Task: estimate the DFT (PBEsol) result for Mg4P6As12S [I-43m] (remark: doubtful: the gap is so narrow that the bands may be inverted).
Answer: directionally averaged hole effective mass (harmonic mean) 0.610 m_e

Q: What does DFT-LDA give for the sodium yttrium silver selenide NaY2AgSe4 [P2/m, no. 10] (remark: doubtful)?
A: The directionally averaged hole effective mass (harmonic mean) is 0.376 m_e.

Q: What does DFT (PBEsol) give for the barium silver nitride Ba2AgN [R3m, no. 160]?
A: The directionally averaged hole effective mass (harmonic mean) is 0.716 m_e, the Hill shear modulus is 13.86 GPa, the E_VRH is 36.63 GPa, the C11 is 46.85 GPa and the C12 is 29.37 GPa.

Task: estimate the rVV10 result for Ge2As2S5 [P-3m1, no. 164].
Answer: directionally averaged hole effective mass (harmonic mean) 0.289 m_e

Task: estimate the DFT (PBEsol) result for Ca4PSbO [I4mm].
Answer: directionally averaged hole effective mass (harmonic mean) 0.330 m_e, Hill shear modulus 38.35 GPa, E_VRH 93.51 GPa, C11 118.1 GPa and C12 30.39 GPa

Task: estimate the DFT (PBEsol) result for CdIn4P4Se [R3m, no. 160].
Answer: directionally averaged hole effective mass (harmonic mean) 0.118 m_e, Hill shear modulus 28.13 GPa, E_VRH 73.53 GPa, C11 107.7 GPa and C12 43.88 GPa

Task: estimate the hybrid DFT (HSE06) result for K2CdThTe3S [Pm, no. 6].
Answer: directionally averaged hole effective mass (harmonic mean) 0.631 m_e

Q: What does PBEsol+D3(BJ) give for the magnesium cadmium zinc telluride MgCd3Zn3Te7 [R3m, no. 160]?
A: The directionally averaged hole effective mass (harmonic mean) is 0.210 m_e.

Q: What does mTASK give for the tin indium sulfide SnIn4S7 [P-3m1, no. 164]?
A: The directionally averaged hole effective mass (harmonic mean) is 0.924 m_e.

Q: What does TASK give for LiBSiS4 [I-4]?
A: The directionally averaged hole effective mass (harmonic mean) is 0.665 m_e.

Q: What does DFT (PBEsol) give for Ga2Al4PNAs4 [Cm] (remark: doubtful: the gap is so narrow that the bands may be inverted)?
A: The directionally averaged hole effective mass (harmonic mean) is 0.161 m_e.

Task: estimate the hybrid DFT (HSE06) result for As2SO6 [C2/c, no. 15] (remark: doubtful).
Answer: directionally averaged hole effective mass (harmonic mean) 1.874 m_e

Task: estimate the r2SCAN+D3(BJ) result for Ti3SeO5 [P31m, no. 157].
Answer: directionally averaged hole effective mass (harmonic mean) 1.593 m_e

Task: estimate the DFT (PBEsol) result for ordered Hg0.25Zn0.75S0.75Se0.25 [P3m1, no. 156].
Answer: directionally averaged hole effective mass (harmonic mean) 0.307 m_e, Hill shear modulus 26.61 GPa, E_VRH 70.71 GPa, C11 102.5 GPa and C12 51.93 GPa

Q: What does DFT (PBEsol) give for the magnesium indium hafnium oxide MgIn2HfO6 [R3, no. 146] (remark: doubtful)?
A: The directionally averaged hole effective mass (harmonic mean) is 2.679 m_e.

Q: What does optB86b-vdW give for BeZn3At8 [C2]?
A: The directionally averaged hole effective mass (harmonic mean) is 0.483 m_e.

Task: estimate the DFT-LDA result for GeSnS2Se2 [Cm].
Answer: directionally averaged hole effective mass (harmonic mean) 0.500 m_e

Q: What does DFT (r2SCAN) give for the scandium indium aluminum nitride Sc3InAl2N6 [P-3m1, no. 164]?
A: The directionally averaged hole effective mass (harmonic mean) is 0.657 m_e.

Task: estimate the DFT-LDA result for Pb2ZnO2I2 [C2/m, no. 12].
Answer: directionally averaged hole effective mass (harmonic mean) 0.818 m_e, Hill shear modulus 21.56 GPa, E_VRH 55.19 GPa and isotropic Poisson ratio (VRH) 0.280

Task: estimate the DFT (r2SCAN) result for ZrSi5C6 [R3, no. 146].
Answer: directionally averaged hole effective mass (harmonic mean) 1.007 m_e

Q: What does DFT (r2SCAN) give for the zinc titanium nitride ZnTiN2 [I-42d, no. 122]?
A: The directionally averaged hole effective mass (harmonic mean) is 0.966 m_e.

Task: estimate the DFT (r2SCAN) result for Ca2MgH6 [P-3m1].
Answer: directionally averaged hole effective mass (harmonic mean) 0.420 m_e

Q: What does r2SCAN+rVV10+SOC give for CsTlTaSI5 [Imm2]?
A: The directionally averaged hole effective mass (harmonic mean) is 0.777 m_e.

Q: What does r2SCAN+D3(BJ)-ATM give for the sodium lithium oxide NaLi2O3 [R32, no. 155]?
A: The directionally averaged hole effective mass (harmonic mean) is 2.251 m_e and the highest Γ-point phonon frequency of the simulation cell is 796.7 1/cm.

Q: What does DFT (r2SCAN) give for Ba2AgSbO6 [I4/m, no. 87] (remark: doubtful)?
A: The directionally averaged hole effective mass (harmonic mean) is 1.992 m_e.

Q: What does DFT-LDA give for BaSrW2O8 [I-4] (remark: doubtful)?
A: The directionally averaged hole effective mass (harmonic mean) is 2.426 m_e.

Task: estimate the PBEsol+D3 result for the cesium silver cadmium selenide CsAgCdSe2 [Cmme, no. 67].
Answer: directionally averaged hole effective mass (harmonic mean) 0.798 m_e

Task: estimate the rVV10 result for Tl3TeBr [C2/m, no. 12].
Answer: directionally averaged hole effective mass (harmonic mean) 0.478 m_e, Hill shear modulus 4.51 GPa, E_VRH 12.64 GPa, isotropic Poisson ratio (VRH) 0.403 and polycrystalline P-wave velocity 1.936 km s⁻¹

Task: estimate the HLE17 result for ordered Mg0.4Cd0.6S0.4Te0.6 [Imm2, no. 44].
Answer: directionally averaged hole effective mass (harmonic mean) 0.657 m_e

Task: estimate the DFT (r2SCAN) result for ordered Pb2CdSe1.5Te1.5 [Cm, no. 8].
Answer: directionally averaged hole effective mass (harmonic mean) 0.218 m_e

Q: What does WC give for the barium magnesium cadmium oxide Ba3MgCd2O6 [C2, no. 5] (remark: doubtful)?
A: The directionally averaged hole effective mass (harmonic mean) is 5.150 m_e.

Task: estimate the DFT (r2SCAN) result for ordered BaCaSi0.5Ge0.5O4 [Pm, no. 6] (remark: doubtful).
Answer: directionally averaged hole effective mass (harmonic mean) 2.640 m_e